We ran LDA on Sn$_2$SrTe$_3$ [P-3m1] and found that its m$_e$* is 0.16 m_0.
We ran PBEsol on Pd$_5$Co$_3$ [P4/mmm] (+1.5% (001) biaxial strain) and found that its strain perpendicular to the (001) plane is -1.824 %.